Computed values

Formula	Functional	Remark	Reaction enthalpy change, ΔH<sub>rxn</sub> (298 K) [kJ mol⁻¹]
gas-phase reaction HfCp2Me2 + H2O → HfCpMe2(OH) + CpH	CCSD(T)//PBE0-D3(BJ)	not checked against measurements	20.7